Simulation summary

Crystal; Space group; System; Theory; Remark; Result
NbCo3Al2; P4/mmm; -; r2SCAN+rVV10; -; density of states within about 0.2 eV of the Fermi level 0.452 states/eV per atom
CSi3; Cmcm; -; DFT (LDA); -; density of states within about 0.4 eV of the Fermi level 0.119 states/eV per atom
MgPd4Sn2; R-3m; (0001) slab, 7.2 Å thick film; DFT-PBEsol; -; density of states within about 0.2 eV of the Fermi level 0.451 states/eV per atom
Ba2MgO6S; Fm-3m; (110) slab, 11.0 Å thick film; DFT-PBEsol; -; computed band gap 1.24 eV
ordered Zr0.5Ti0.5SiSe; P4mm; v_Zr⁰, 48-atom host supercell, chemical potentials taken from the elemental phases; DFT (LDA); doubtful: it includes the strain energy of another functional's geometry; formation energy 5.07 eV
C7Ta5V2; R-3m; W_Ta (site 3 of 3), 20% W doping; DFT-HSE06; -; density of states within about 0.4 eV of the Fermi level 0.336 states/eV per atom
InPd2SnSr; P4/nmm; (100) slab, 9.3 Å thick film; DFT-PBEsol; -; work function 3.83 eV
Ag3Au2; Fdd2; -; HSEsol; -; density of states within about 0.2 eV of the Fermi level 0.239 states/eV per atom
HfO4V; Pmmm; -; DFT-r2SCAN; -; "density of states within about 0.4 eV of the Fermi level 0.173 states/eV per atom; spin polarisation near the Fermi level 99.79 %; largest spin moment on one atom 0.954 μB"
PRh5Zr; P4/mmm; H_i⁰, 28-atom host supercell, chemical potentials taken from the elemental phases; r2SCAN+SOC; -; formation energy -0.21 eV
CoNi3Cu4; R3m; (11-20) surface, 4.9 Å film; EAM (force field); -; surface energy 1.89 J/m2
IrIn3; Pnma; (110) surface, 8.3 Å film; DFT-r2SCAN; -; surface energy 0.89 J/m2